| crystal | symmetry | theory | remark | formation enthalpy [eV per atom] | measured |
|---|---|---|---|---|---|
| LiH₂OCl | Pmma | RPA@r2SCAN | doubtful: it includes the strain energy of another functional's geometry | -1.46 | LiH2OCl (phase not stated): formation enthalpy -170.31 kcal/mol (298 K) |
| C₆H₄BrNO | P2₁ | r2SCAN+D3(BJ) | - | 0.02 | - |
| Cr2TiTaN4 | Cm | PBEsol | - | -1.01 | - |
| FePt₆Cu | P4/mmm | BLYP | - | -0.18 | - |
| NiSbSe₄ | C2/m | r2SCAN+rVV10 | doubtful: it includes the strain energy of another functional's geometry | -0.18 | - |
| Na₂NiH₄ | I4/mmm | rMS-RPBEl | - | -0.10 | - |
| Nb₂VAu₂ | I4/mmm | RPA@r2SCAN | - | -0.13 | - |
| Mo₄Se₅Te₃ | P3m1 | rev-vdW-DF2 | - | -0.50 | - |
| C₈H₆Cl₂N₂ | Pca2₁ | rev-vdW-DF2 | doubtful: it includes the strain energy of another functional's geometry | -0.10 | - |
| LaCdPSe | R-3m | PBEsol | - | -1.04 | - |
| Zn₂SnHfO₆ | R3 | vdW-DF | - | -2.20 | - |
| Sc₅P₄Se | Immm | SevenNet-l3i5 (machine-learned potential) | - | -1.57 | - |